We ran DD-PBE0 on N_O in a-InGaZnO4 (original O-site coordination: 1 Ga + 2 Zn at 1.83, 1.93 and 1.96 Å, respectively) (remark: a learned potential made the glass; not checked against measurements, and a related check on crystals missed; one site in one model) and found that its energy of reaction of ½N2 with the oxygen vacancy of charge 0 to give a filled site of charge -1 (Fermi level at the bottom of the conduction band, negative if energetically favourable) is -0.09 eV and its energy of reaction of ½N2 with the oxygen vacancy of charge +2 to give a filled site of charge -1 (Fermi level at the bottom of the conduction band, negative if energetically favourable) is -0.27 eV.